{"formula": "gaseous Ir(SiH3)(CO)2", "case": "name: dicarbonyl(silyl)iridium", "xc": "ωB97M-V//ωB97X-D3(BJ)", "remark": "not checked against measurements", "ionization energy without geometry relaxation [eV]": 8.34, "first adiabatic ionization energy [eV]": 7.79, "vertical electron affinity EA_v [eV]": 1.57, "adiabatic EA [eV]": 1.83, "negative-ion vertical detachment energy [eV]": 2.08}
{"formula": "InP", "sg": "F-43m", "case": "cleavage fracture along a (110) sheet of H_i defects, 8.11 H nm⁻² = 2 H per 2D primitive cell, cell charge q = 0, layer spacing d = 2.09 Å at the cut, both sides (In + P)-terminated", "xc": "PBEsol on rescaled r2SCAN geometries", "remark": "not checked against measurements; the guests' form in the crystal is probably only metastable", "W_sep(with H) − W_sep(pure) per H atom for rigid cleavage [eV]": -0.05, "peak cohesive stress in unrelaxed cleavage, approximated by the stress at r2SCAN's peak-stress opening [GPa]": 13.9, "relative change in peak traction compared with the pure crystal, estimated at the r2SCAN peak opening [%]": -2.6}
{"formula": "gas-phase dissociative electron attachment e⁻ + Sr(allyl)2 → Sr(allyl) + allyl⁻", "xc": "ωB97M-V//ωB97X-D3(BJ)", "remark": "not checked against measurements", "Eth (thermochemical, 0 K) [eV]": 2.01}
{"formula": "a-Si3N4 with an areal density of 4.3 per nm² for NH2 and 4.3 per nm² for NH", "case": "reaction N-H* + AlHMe2 → N-AlHMe* + CH4 (AlHMe2 = hydridodimethylaluminium), 10 Pa gas pressure, 1.16 nm² cell", "xc": "transition-state theory on ωB97M-V//r2SCAN+rVV10", "remark": "r2SCAN+rVV10 missed its lab check on sticking probabilities; a higher saddle may lie on the way; its edge-sharing tetrahedra may be unusually reactive; one patch of a glass that a learned potential made; the slab has a lower form; with estimated vibrations", "common logarithm of the forward reaction rate coefficient (per second, from the adsorbed state) at 250 °C": 0.6}
{"formula": "(0001) facet of LaF3", "case": "reaction La(C2H5)* + F* + Zn(C2H5)2(g) → La(C2H5)2* + ZnF(C2H5)(g) at a top La atom (originally bonded to 9 F), 1.33 nm^2 surface supercell", "xc": "HSE06-D3(BJ)//r2SCAN+rVV10", "remark": "not checked against measurements; a state may be metastable", "ligand uptake energy (negative = exothermic) [eV]": 1.73}
{"formula": "monoclinic HfO2", "sg": "P21/c", "case": "Mg_Hf, net magnetization 0 μB (q = 0), 1 μB (q = -1)", "xc": "HISS", "remark": "one charge is never the lowest (negative U); the carrier changes its orbital on the way; one vibration describes it poorly; from an extrapolated curve; such barriers missed their lab check, and real ones can be far lower", "classical e⁻ capture barrier (CCD curve crossing, q_initial = 0) [eV]": 0.02, "Marcus activation energy for electron capture by the defect in charge state 0 [eV]": 0.01}
{"formula": "inward migration of N at the C54-TiSi2(111) surface with Si termination", "case": "axes a < b < c, the most weakly bound atom of an adsorbed layer of 4.4 N atoms/nm² (3 per cell), with the others left on the surface, from its most stable site on the surface to that up to 2.15 Å deep", "xc": "BEEF-vdW on rescaled rev-vdW-DF2 geometries", "remark": "not checked against measurements; the clean surface is partly reconstructed", "overall activation barrier Ea (not ZPE-corrected) [eV]": 1.56}
{"formula": "clean m-ZrO2(-111)", "case": "surface Zr atom (bonded to 6 O; 1.4 Å below the surface's top heavy atom; one of 9 alike)", "xc": "r2SCAN+rVV10", "d_min(Zr–O) [Å]": 2.06, "Zr-O bond length (max) [Å]": 2.16}